Simulation summary

Crystal & Symmetry & System & Functional & Remark & Result \\
\hline
Sn$_3$Ag$_8$ & C2/m & - & r²SCAN & - & ΔE$_f$ 0.05 eV/atom \\
Sc3RhAu2 & P4/mmm & neutral Au-on-Rh antisite, 24-atom cell, from the pure elements & r2SCAN+rVV10 & doubtful: it includes the strain energy of another functional's geometry & defect formation enthalpy ΔH$_f$ 0.50 eV \\
Zn$_5$Ag$_2$Ir & C2/m & - & vdW-DF3-opt1 & - & N(E) within ~0.4 eV of E$_F$ 0.291 states/eV per atom \\
Zn$_2$MgS$_2$Se & Imm2 & (1 0 0) facet, 7.8 Å film & HSE06 & - & surface energy per unit area 0.43 J/m2 \\
Mg$_2$NF & I4$_1$/amd & (1 1 0) facet, 5.9 Å film & HSE06 & - & E$_{vac}$ − E$_{VBM}$ 4.44 eV \\
PdNa$_2$Cl$_6$ & R-3 & atomically thin sheet, 2 layers & HSE06+D3 & - & calculated band gap E$_g$ 3.06 eV \\
Sn$_5$Cu$_2$AgAu$_4$ & P3m1 & neutral tin vacancy (VSn) (site 2 of 5), 36-atom cell & r²SCAN & - & mean outward relaxation of the nearest neighbours around the defect -0.043 Å; maximum atomic displacement in the host lattice 0.106 Å \\
ordered Hf$_{0.5}$Zr$_{2.5}$In$_2$ & P4/mmm & - & PET-OMat-S (machine-learned potential) & without LO-TO splitting & highest phonon wavenumber at q = 0 (without LO–TO splitting) 180 cm⁻¹ \\
HNiOCl & P6$_3$mc & (11-20) facet, 6.6 Å film & HSE06 & - & slab thickness d between the centres of the outermost atoms 5.743 Å; minimum distance between any two atoms 0.961 Å \\
ordered Sc$_{0.5}$In$_{0.25}$Al$_{0.25}$N & Cmmm & substitutional cadmium on the scandium site (CdSc), 1 in 8 & revTPSS & doubtful: it includes the strain energy of another functional's geometry & substitution energy E$_{sub}$ 6.43 eV \\
ordered NbMoS$_{2.5}$Se$_{1.5}$ & P1 & substitutional tellurium on the selenium site (TeSe) (site 1 of 3), 1 in 6 & HSE12s & - & N(E) within ~0.4 eV of E$_F$ 0.414 states/eV per atom \\
Fe8Pt & I4/mmm & - & PBEsol+DMFT & - & largest paramagnetic-state d-shell local moment at long times 1.972 μ_B; highest instantaneous on-site magnetic moment of the d electrons 2.439 μ_B \\
Sn$_2$Au$_2$LaBa & P-3m1 & (11-20) facet, 9.6 Å film & PBEsol & - & E$_{vac}$ − E$_F$ 3.62 eV \\
AlTi$_5$Sb$_2$ & I4/mcm & (1 0 1) facet, 6.9 Å film & r²SCAN & - & calculated band gap E$_g$ 0.00 eV \\
NbTi5C6 & P2/m & neutral C vacancy (site 2 of 4), 24-atom cell & TM & - & N(E) within ~0.4 eV of E$_F$ 0.263 states/eV per atom \\
MoYN$_3$ & Ama2 & - & PBEsol & - & ΔE$_f$ -0.98 eV/atom \\
rock-salt NdN & - & (1 1 0) facet, 8.8 Å film & PBEsol & - & E$_{vac}$ − E$_F$ 1.95 eV \\
ordered Hf$_{0.5}$Zr$_{0.5}$SSe & P2$_1$/m & atomically thin sheet, 1 layer & rVV10 & - & ΔE$_f$ -1.40 eV/atom \\
Cd$_2$MgSSe$_2$ & Cmc2$_1$ & (0 1 0) facet, 7.3 Å film & PBEsol+D3 & - & calculated band gap E$_g$ 1.83 eV \\
Ca2BiTaO6 & R-3 & - & r2SCAN+rVV10 & - & calculated width of the largest electronic gap close to E$_F$ 2.664 eV; calculated energy separation between the highest filled and lowest empty states 2.664 eV \\
ordered Mg$_{0.4}$Cd$_{0.2}$Hg$_{0.4}$Te & C222 & - & PET-MAD-S 1.6 (machine-learned potential) & - & bulk elastic modulus 38 GPa \\
Ta$_2$YN$_4$ & Cmcm & neutral yttrium vacancy (VY), 42-atom cell & HSE06 & - & N(E) within ~0.4 eV of E$_F$ 0.073 states/eV per atom \\
GaKPo$_2$ & I4/mcm & substitutional germanium on the gallium site (GeGa), 1 in 8 & r²SCAN & doubtful & substitution energy E$_{sub}$ 1.01 eV \\
Hf$_2$TiS$_6$ & P-31m & atomically thin sheet, 1 layer & r2SCAN+rVV10 & - & ΔE$_f$ -1.70 eV/atom \\